Crystal & Symmetry & Functional & Remark & Shear sound speed (polycrystalline) [km/s] & Debye temperature derived from elastic moduli [K] \\
\hline
Rh$_{4}$Mn & I4/m & PBEsol & not the ground state & 3.482 & 486.7 \\